α-cristobalite SiO2(101) with 4.9 single silanols per nm², Si atom (in H5HfO3Si; bonded to 3 H and O) of the adsorbed product of the step Hf-O-H* + SiH3(NiPr2) → Hf-O-SiH3* + HNiPr2 (earlier: HfCl4 binds at O-H and loses Cl as HCl, then H2O replaces the grafted group's Cl with OH, releasing HCl (three times)), coverage 0.61 per nm²; HSE06 ΔSCF on r2SCAN+rVV10 geometries (remark: not checked against measurements; the product may have lower forms); Si 2p3/2 CLS (reference: Si bonded to 3 H and N in SiH$_{3}$(NiPr$_{2}$) gas) 0.70 eV